cubic Bi$_3$Y$_4$ (I-43d) by r2SCAN+rVV10 → magnetization M 0.42 μB per atom
monoclinic CoFeSi (C2/m) by r2SCAN (remark: the magnetic order is undecided) → magnetization M 0.00 μB per atom
cubic Ti$_4$N$_3$ (Pm-3m) by r2SCAN → magnetization M 0.17 μB per atom
orthorhombic NbTe$_5$ (Cmcm) by vdW-DF-cx → magnetization M 0.00 μB per atom
monoclinic lanthanum dititanate by HSE06 → magnetization M 0.00 μB per atom
K3GaO3 (C2/m) by r2SCAN → magnetization M 0.00 μB per atom
tetragonal OsZr$_3$ (I-42m) by r2SCAN → magnetization M 0.00 μB per atom
orthorhombic Ga$_9$Co$_2$Dy$_3$ (Immm) by r2SCAN (remark: 4f moments left out) → magnetization M 0.00 μB per atom